{"formula": "InGaZnO4 in the amorphous phase", "case": "13 O atoms (those within 4 Å of the defect) at an O vacancy (charge +2; the missing O was bonded to 2 In and 1 Ga; nearest metals Ga at 2.4 Å, In at 2.5 Å, In at 2.5 Å, Ga at 3.0 Å and Zn at 3.1 Å)", "xc": "r²SCAN", "remark": "not checked against measurements; a learned potential made the glass; without the cell's charged background, about 0.2 eV higher per unit of positive charge", "mean initial-state O 1s binding-energy shift (relative to the same atoms without the defect) [eV]": 0.26}